formula & symmetry & case & theory & n$_{film}$(218 nm) & imaginary refractive index k of the film at 218 nm \\
\hline
Pt$_2$OS & P$\bar{4}$m2 & gap: HSE06, wavelength: 218, period: 100, width: 30, height: 150 & r2SCAN with the gap of HSE06, with independent particles & 2.06 & 2.10 \\